First-principles data

AgVTeO6 (#163) / r2SCAN meta-GGA / compression modulus 86 GPa
TaIrAl (I4mm) / r2SCAN meta-GGA / cell volume per atom 15.2 Å³/atom
Ba2Ag(PO4)2 (#12) / r2SCAN meta-GGA / average spin moment per Ag atom including induced moments 1 μB
ThGa2 (#191) / r2SCAN meta-GGA / shear modulus G 67.6 GPa / Young's modulus (Y) 166 GPa / Poisson's ratio 0.23 / mass density 9.27 g/cc / bulk modulus of elasticity 100 GPa / A^U 0.31
Bi2CoGaO6 (#8) / r2SCAN+U shifted to the HSE06 gap / refractive index n (λ → ∞) 2.29 / high-frequency dielectric constant ε∞ 5.25 / 589 nm refractive index 2.40 / long-wavelength birefringence 0.078 / refractive-index anisotropy at 589 nm 0.106 / optical absorption edge at 1 μm⁻¹ (direct transitions only) 2.99 eV
MoCrPd6 (#123) / r2SCAN meta-GGA / Drude plasma energy ħΩ_p 3.31 eV / root mean square (RMS) electron velocity on the Fermi surface 4.13 ×10⁵ m/s / bulk resistivity × electron mean free path 19.8 ×10⁻¹⁶ Ω m² / lowest Drude plasma frequency 2.04 eV / ħω_p (max) 3.79 eV / resistivity scaling figure of merit ρλ for the best axis 15.1 ×10⁻¹⁶ Ω m²
ZnIn2TeS3 (#1) / r2SCAN+rVV10 / formation energy -0.70 eV atom⁻¹
Ba2Mg6PdGa (#166) / r2SCAN meta-GGA / ρλ along the worst axis 38.2 ×10⁻¹⁶ Ω m²
Ta3V (#63) / r2SCAN meta-GGA / formation energy 0.02 eV atom⁻¹
NiPdPtAl (#47) / r2SCAN meta-GGA / imaginary part of the interband dielectric function at 3 eV 12 / imaginary part of the interband dielectric function at 5 eV 5.9
SrY3In4 (#123) / r2SCAN meta-GGA / average interband contribution to Im(ε) in the 800–2500 nm range 25
KGd2CuMo4O16 (#15) / r2SCAN meta-GGA / maximum spin moment within an atomic sphere 6.87 μB / energy difference E_non-AM − EAM between the most stable non-altermagnetic and altermagnetic orders -0.3 meV per magnetic atom
NaHgNpCl6 (P312) / r2SCAN+rVV10 / formation energy -1.76 eV atom⁻¹
Ca2Cu3Al5 (#72) / r2SCAN meta-GGA / imaginary part of the interband dielectric function at 3 eV 11 / imaginary part of the interband dielectric function at 5 eV 4.9
Mn3Fe2 (#166) / r2SCAN meta-GGA / number of 3d electrons per manganese atom in filled states 5.7 / mean energy of the filled manganese 3d states measured from the Fermi level -2.56 eV / number of 3d electrons per iron atom in filled states 6.7 / mean energy of the filled iron 3d states measured from the Fermi level -2.77 eV
orthorhombic Cu3Ge / r2SCAN meta-GGA / λ_dip (reflectance) 650 nm / reflectance R(λ_dip) 49 %